According to DFT-PBEsol, Ga incorporated on the Sn sublattice (GaSn) in Mg2SnZnO4 in Pm, #6 (site fraction 1/4) has a computed widest gap near the Fermi level of 1.360 eV and a computed gap between filled and empty levels of 0.000 eV. According to DFT (LDA), Rb2RuCl4Br2 in I4/mmm has a magnetic moment of 0.22 μB/atom. According to DFT-PBEsol, MgHgS2 in Pna21, #33 has a volume of 23.9 Å³/atom. According to SOGGA, Ta2W3TiC6 in P4mm has a density of states within about 0.4 eV of the Fermi level of 0.399 states/eV per atom. At the DFT-r2SCAN level, the (10-10) ZrTi5 surface in P-62m, #189 (8.9 Å thick film) shows a work function of 3.23 eV. According to DFT-r2SCAN, the (11-20) surface of Mg3Ni2In2 in R-3m (11.2 Å film) has a mean distance to the nearest neighbour of 2.632 Å, a distance between the film's outermost nuclei of 9.441 Å and a shortest distance between two atoms of 2.489 Å. According to DFT-HSE06, the (001) surface of Pt7Ag4 in C2/m (13.4 Å film) (remark: doubtful: it includes the strain energy of another functional's geometry) has a surface energy of 1.54 J/m2. According to DFT-r2SCAN, MgIrNiGa in F-43m, #216 has a lattice constant a of 5.989 Å. According to HSEsol, the (010) Hf2NiSi2 surface in C2/m, #12 (7.7 Å thick film) has a computed band gap of 0.00 eV. At the DFT-PBEsol level, the neutral Sr vacancy (VSr) (9-fold site) in Sr6AuN in C2/m, #12 (32-atom supercell) shows a density of states within about 0.4 eV of the Fermi level of 0.795 states/eV per atom. According to DFT-r2SCAN, a neutral O interstitial in Sr4RuFe3O12 in P4/mmm (40-atom cell) has a spin polarisation near the Fermi level of 46.47 % and a largest spin moment on one atom of 3.681 μB. At the r2SCAN+rVV10 level, neutral antisite Pd on the Pt sublattice (PdPt) in PtPd2Ni5 in Pmm2, #25 (32-atom supercell) (remark: doubtful: the cells may be in different spin or electronic states, so their differences needn't come from the stated change) shows a density of states within about 0.4 eV of the Fermi level of 1.061 states/eV per atom, a spin polarisation near the Fermi level of -70.24 % and a net spin moment of the cell of 20.72 μB. At the r2SCAN+D4 level, Cu3InSe4 in I-42m (remark: doubtful: it includes the strain energy of another functional's geometry) shows a formation energy of -0.37 eV/atom. At the DFT-r2SCAN level, the (100) ZrS2 surface in P21/m, #11 (4.8 Å thick film) shows a surface energy of 0.19 J/m2. At the DFT-r2SCAN level, the neutral Pt vacancy (VPt) (site 1 of 5) in Sc3TaPt12 in P4/mmm, #123 (32-atom supercell, referenced to the pure elements) shows a formation energy of 2.29 eV. According to PET-MAD-S 1.6+D3(BJ) (machine-learned potential), NaAg4Cl5 in I4/mmm has a bulk modulus of 45 GPa.